intermetallic Sr2Au3ZnGa4 (space group P-4m2), neutral point defect Au(Zn), 40-atom cell by r2SCAN+rVV10+SOC => density of states within about 0.4 eV of the Fermi level 0.422 states/eV per atom